## ordered MgSe0.25Te0.75 [R3m, no. 160], biaxially strained by -1.6% in the (0001) plane
evGW0@r²SCAN results
calculated band gap: 3.59 eV

## Ba2ZrSnO6 [I4/m, no. 87]
DFT (PBEsol) results
shear modulus (Hill average): 93.95 GPa
Young's modulus (Hill average): 235.4 GPa
elastic constant C11: 280.1 GPa
elastic constant C12: 102.8 GPa
elastic constant C13: 91.23 GPa

## YCuAs [P63/mmc, no. 194]
DFT (r2SCAN) results
resistivity from phonons at 300 K (in the basal plane): 34.15 μΩ cm
resistivity from phonons at 300 K (along c): 50.90 μΩ cm
electron-phonon coupling constant λ: 0.446
electrons' mean free path at 300 K: 4.633 nm

## MgGa2 [Fd-3m]
PET-OMAD-S (machine-learned potential) results
shear modulus (Hill average): 9.90 GPa
Young's modulus (Hill average): 27.88 GPa
elastic constant C11: 58.73 GPa
elastic constant C12: 46.51 GPa
elastic constant C44: 13.68 GPa
Poisson's ratio (Hill average): 0.408

## Sr3Zn2O5 [Immm, no. 71]
DFT (r2SCAN) results
energy of formation: -2.33 eV/atom

## AgCu [R-3m]
PET-OMAD-S (machine-learned potential) results
energy of formation: 0.12 eV/atom

## Ca2Au2SeTeF2 [P4mm]
vdW-DF3-opt2 results
calculated band gap: 0.27 eV

## BeCu2SnS4 [I-42m, no. 121]
DFT-LDA results
volume: 17.4 Å³/atom

## Zr2N2O [I4/mmm, no. 139]
WC results
remark: doubtful
hole mass (harmonic mean over directions): 0.736 m_e

## AgHgBiF6 [P3, no. 143]
DFT (PBEsol) results
energy of formation: -1.76 eV/atom

## Mo3AlCN [P-3m1]
DFT (PBEsol) results
lowest optical phonon at the zone centre (negative if imaginary): -77.63 cm⁻¹

## Rb2KPdCl4F2 [C2/m]
PET-MAD-S 1.6 (machine-learned potential) results
highest zone-centre vibration of the computed cell: 493.4 cm⁻¹

## ordered MgSn0.5Ge0.5As2 [I-4, no. 82]
M06-2X results
calculated band gap: 3.62 eV

## Nb2Mn3Si [R-3m, no. 166]
DFT (PBEsol) results
lowest optical phonon at the zone centre (negative if imaginary): 162.7 cm⁻¹

## NaAgHgSiSeTe3 [P1, no. 1]
PBEsol+D3 results
volume: 27.8 Å³/atom

## K2CdCl2Br2 [I4/mmm, no. 139]
DFT (PBEsol) results
energy of formation: -1.56 eV/atom